compound, space group, system, theory, result
magnesium oxide, -, +2.4% biaxial (001) strain at constant perpendicular cell length, PBEsol, average nearest-neighbor distance ⟨dNN⟩ 2.105 Å; minimum first-shell distance around O 2.105 Å; longest O bond length in the first coordination shell 2.155 Å
CsCl-type TlBr, Pm-3m, on the lattice of TlCl, PBE, average nearest-neighbor distance ⟨dNN⟩ 3.375 Å; mean Br-site bond distance (CN = 8) 3.375 Å